DFT results

BaHfAlP₃ (Cmcm, No. 63) | r²SCAN+rVV10 | calculated VBM–CBM gap: 0.00 eV
CsInO₂ (I4̄2d, No. 122) | DFT-r2SCAN | calculated VBM–CBM gap: 2.47 eV
Tc2B2C (P63/mmc) | DFT-r2SCAN | calculated VBM–CBM gap: 0.00 eV
Ni5Zn7 (Pmmm) | DFT-r2SCAN | calculated VBM–CBM gap: 0.00 eV
thenardite (sodium sulphate) | r²SCAN+rVV10 | calculated VBM–CBM gap: 5.93 eV
Ba4Bi2O (I4/mmm) | DFT-HSE06 | calculated VBM–CBM gap: 1.08 eV
RbF₂ (I4/mmm, No. 139) | DD-r²SCANH with spin-orbit coupling | calculated VBM–CBM gap: 4.36 eV
K₄PN₃ (R3, No. 146) | DFT-HSE06 | calculated VBM–CBM gap: 1.99 eV
Zn(NH3)I (C2/m) | HSE06+D3 | calculated VBM–CBM gap: 3.24 eV
Na₃AgO₂ (Ibam, No. 72) | DFT-HSE06 | calculated VBM–CBM gap: 2.28 eV
chalcopyrite NaPN₂ (I4̄2d, No. 122) | DFT-HSE06 | calculated VBM–CBM gap: 6.16 eV
Ca₂HfS₄ (Cmmm, No. 65) | DFT-HSE06 | calculated VBM–CBM gap: 2.62 eV